{"formula": "tetragonal Co₂Ni₂AlIn₃", "sg": "#107", "xc": "revPBE", "electronic density of states near the Fermi level (within about 0.4 eV) [states/eV per atom]": 0.561, "spin polarization ratio near the Fermi energy [%]": -7.48, "maximum local spin moment [Bohr magnetons]": 0.697}